Calculated properties

- Fe$_6$AsP$_2$ (space group P$\bar{6}$): PET-OMat-S (machine-learned potential) heat of formation -0.34 eV atom⁻¹
- LiMg$_2$Ag (space group Fm$\bar{3}$m), (110)-oriented surface, 9.4 Å film: WC density of electronic states g(E) within roughly 0.2 eV on either side of the Fermi level 0.436 states/eV per atom